When the (010) surface of HT-TiPtGe [Pnma] (film thickness 5.8 Å) is calculated with DFT (PBEsol), the work function is 4.6 eV.
We ran DFT (PBEsol) on MoPtNi2 [I4/mmm] and found that its density of states within about 0.2 eV of the Fermi level is 0.798 states/eV per atom, its mean Fermi velocity is 3.476 10⁵ m/s, its shear modulus (Hill average) is 105.6 GPa, its Young's modulus (Hill average) is 280.3 GPa, its elastic constant C11 is 390.1 GPa and its elastic constant C12 is 226.4 GPa.
We ran DFT (LDA) on a vanadium substitutional on Sb (3-fold site) in orthorhombic diantimony trisulfide (doped with 12.5% vanadium) and found that its net spin moment of the cell is 2 μB and its largest spin moment on one atom is 2.037 μB.
When Si substituting for Ga in InGeGaTe3 [P3m1] (1 in 4) is calculated with hybrid DFT (HSE06) (remark: doubtful), the density of states within about 0.4 eV of the Fermi level is 0.286 states/eV per atom.
When the (010) surface of Pt5Pd4 [Immm] (film thickness 4.1 Å) is calculated with DFT (PBEsol), the surface energy is 2.4 J/m2.
When a (10-10) surface slab of Ca2Cu3 (thickness of about 11 Å, with substitution of the outermost Ca by Sr) is calculated with DFT (r2SCAN) (remark: doubtful), the density of states within about 0.2 eV of the Fermi level is 0.596 states/eV per atom.
We ran SevenNet-0 (machine-learned potential) on the (010) surface of MoPt2Si2Ge [Pmc2_1] (film thickness 9.3 Å) and found that its surface energy is 1.6 J/m2.
When N substituting for O (4-fold site) in Ba2Sc2O5 [Cm] (1 in 20) is calculated with DFT (PBEsol), the substitution energy is 5.4 eV.
When the (10-10) surface of ZrIrAs [P-62m] (film thickness 5.7 Å) is calculated with DFT (PBEsol) (remark: doubtful: the cells may differ in a second way, such as a distortion that only some of them made, so their differences needn't come from the stated change), the work function is 3.8 eV.
We ran PBEsol+DMFT on Ag substituting for Mn in MnFe3Co3Pt [P4mm] (1 in 4) (remark: not the ground state) and found that its largest lasting moment of a d shell in the paramagnet is 3.363 μB and its largest instantaneous moment of a d shell is 3.575 μB.
We ran PET-MAD-S 1.6 (machine-learned potential) on Ti6ZnTe2 [P-62m] and found that its elastic constant C44 is 56.32 GPa, its Poisson's ratio (Hill average) is 0.307, its longitudinal speed of sound in a polycrystal is 5.479 km/s, its transverse speed of sound in a polycrystal is 2.888 km/s and its elastic Debye temperature is 367.4 K.
When a Pb substitutional on Nb (4-fold site) in Nb5Si3 (pentaniobium trisilicide) [Fmmm] (1/20 substitution) is calculated with DFT (r2SCAN), the density of states within about 0.4 eV of the Fermi level is 0.430 states/eV per atom.
When a neutral N self-interstitial in Ti8N4O [P-4m2] (vs. pure elements, 26 atoms/cell) is calculated with hybrid DFT (HSE06) (remark: doubtful: it includes the strain energy of another functional's geometry), the defect formation energy is -3.5 eV.
When the (100) surface of Sc2PdSi2 [P4/mbm] (film thickness 6.3 Å) is calculated with DFT (LDA), the work function is 3.9 eV.
When a Ca substitutional on Mg in MgRh2Pt [P4/mmm] (1/8 substitution) is calculated with r2SCAN+SOC, the density of states within about 0.4 eV of the Fermi level is 0.794 states/eV per atom.
We ran MACE-MPA-0 (machine-learned potential) on Sc5C [R-3m] and found that its lowest optical phonon at the zone centre (negative if imaginary) is 57.98 cm⁻¹.
We ran DFT (PBEsol) on Cu substituting for Cr in Fr2CrSe2 [Ibam] (1 in 6) and found that its density of states within about 0.4 eV of the Fermi level is 0.440 states/eV per atom, its spin polarisation near the Fermi level is 99.62 %, its net spin moment of the cell is 19 μB and its largest spin moment on one atom is 3.423 μB.
We ran r2SCAN+SOC on Pt2CuIn [I4/mmm] and found that its energy of formation is -0.4 eV/atom.
When I substituting for Te in Na3TeH [P63/mmc] (1 in 6) is calculated with PBEsol+D3(BJ) (remark: doubtful: it includes the strain energy of another functional's geometry), the substitution energy is 0.7 eV.
When the (100) surface of SrRhGa [P4/nmm] (film thickness 4.4 Å) is calculated with DFT (r2SCAN) (remark: doubtful), the density of states within about 0.2 eV of the Fermi level is 0.645 states/eV per atom.
When Ti4Au4AlTl3 [P-43m] is calculated with hybrid DFT (HSE06), the density is 10.96 g/cm³, the mean distance to the nearest neighbour is 2.667 Å, the lattice constant a is 6.261 Å, the mean distance from Al to its 4 nearest neighbours is 2.574 Å and the mean distance from Tl to its 4 nearest neighbours is 2.760 Å.
When the (010) surface of CoPS (cobalt phosphosulphide) [Pmn2_1] (film thickness 17.5 Å) is calculated with DFT (r2SCAN), the work function is 5.2 eV.
We ran PET-MAD-S 1.6 (machine-learned potential) on Sc4GeTe4 [C2/m] and found that its energy of formation is -1.3 eV/atom.
We ran DFT (r2SCAN) on the (11-20) surface of IrRhZn4Si2 [P-6m2] (4.0 Å film) and found that its surface energy is 1.6 J/m2.
When a freestanding sheet of NbFe2Te3 [P2_1/m] (1 monolayer) is calculated with rVV10, the net moment is 0.7 μB/atom.
When K2AgCoH6 [P-3m1] is calculated with hybrid DFT (HSE06), the energy of formation is -0.2 eV/atom.
We ran DFT (PBEsol) on D019 WIr3 and found that its density of states within about 0.4 eV of the Fermi level is 0.555 states/eV per atom.
When a freestanding sheet of Mn3PtS8 [R-3m] (number of layers: 2) is calculated with DFT (LDA), the work function is 6.0 eV.
We ran DFT (r2SCAN) on the (100) surface of Pt5Al [C2/m] (film thickness 11.5 Å) and found that its density of states within about 0.2 eV of the Fermi level is 0.764 states/eV per atom.
When MgTiZn [P4/nmm] is calculated with r2SCAN+D3(BJ), the volume is 17 Å³/atom.
When the (010) surface of ZrRhGe [Pnma] (8.0 Å film) is calculated with DFT (LDA), the density of states within about 0.2 eV of the Fermi level is 0.704 states/eV per atom.
We ran r2SCAN+SOC on the (110) surface of Ag3Cu7 [P4mm] (5.8 Å film) (remark: doubtful: it includes the strain energy of another functional's geometry) and found that its surface energy is 1.4 J/m2.